Simulation summary

## LaIr2Ga2 in I4/mmm
r2SCAN meta-GGA results
phonon-limited basal-plane resistivity at 300 K: 33.97 μΩ cm
c-axis electron-phonon resistivity at 300 K: 12.25 μΩ cm
electron-phonon coupling constant λ: 0.332
electron mean free path λ (300 K): 7.629 nm

## TiSiC2 in #160, -1% biaxial strain in the (0001) plane
r2SCAN meta-GGA results
remark: without LO-TO splitting
top zone-centre optical mode: 836 1/cm

## RbYO2 in #194
r2SCAN meta-GGA results
density: 5.019 g cm⁻³
⟨dNN⟩: 2.463 Å
a-axis lattice constant: 3.481 Å
c: 13.01 Å
average Rb-site bond length (6 nearest neighbors): 2.913 Å

## TaAs in #109
RPA@r2SCAN results
ΔHf: -0.64 eV/atom

## AlTaO4 in #65
DFT-LDA results
ΔHf: -3.30 eV/atom

## Cs2SrMgBi2 in #115
HSE12 results
calculated minimum direct band gap: 1.330 eV
hole conductivity effective mass (directional harmonic mean): 0.709 m_e
Hill shear modulus: 8.82 GPa
modulus of elasticity (Hill average): 22.40 GPa
elastic constant C11: 32.53 GPa
elastic constant C12: 10.06 GPa

## K2SrCd2S4 in #12
r2SCAN meta-GGA results
static εr: 10.5

## SrYPt2 in Amm2
DFT (PBEsol) results
ΔHf: -0.91 eV/atom

## HgGeCl6 in #148
DFT (PBEsol) results
elastic constant C13: 20.33 GPa
elastic constant C33: 59.14 GPa
elastic constant C44: 3.74 GPa
Poisson's ratio (Voigt–Reuss–Hill average): 0.403
longitudinal wave velocity of the polycrystalline aggregate: 2.763 km s⁻¹

## W2Al in #140
rev-vdW-DF2 results
DOS within ~0.2 eV of EF: 0.618 states/eV per atom

## Zn2GeO4 in #65
HSE06 hybrid DFT results
calculated minimum direct band gap: 3.056 eV
experimental value: Zn2GeO4 (willemite, R-3): band gap 4.6 eV

## VNO in #109
PBEsol+DMFT results
calculated VBM–CBM gap: 0.67 eV

## SnHfO4 in Pmmm
MACE-MPA-0+D3(BJ) (machine-learned potential) results
remark: without LO-TO splitting
top zone-centre optical mode: 765 1/cm

## Mg4AuGa in #97
PET-OMat-S (machine-learned potential) results
remark: without LO-TO splitting
top zone-centre optical mode: 250 1/cm

## Ca2SrO3 in #164
DFT-LDA results
calculated VBM–CBM gap: 3.23 eV

## Pd4S in #114
DFT (PBEsol) results
remark: without LO-TO splitting
top zone-centre optical mode: 326 1/cm